First-principles data

According to r2SCAN with semicore states, an O atom (bonded to 3 In and 1 Zn at 2.04 to 2.41 Å) in amorphous In-Ga-Zn oxide (In:Ga:Zn = 10:1:1) (defect-free, quenched sample 3) (remark: such values missed their lab check; a learned potential made the glass) has a quadrupole coupling C_Q of ¹⁷O of -1.35 MHz.